Computed values

crystal, space group, theory, density of states within about 0.4 eV of the Fermi level [states/eV per atom]
orthorhombic Sb₃AlAs₄, Pmm2, TPSS, 0.248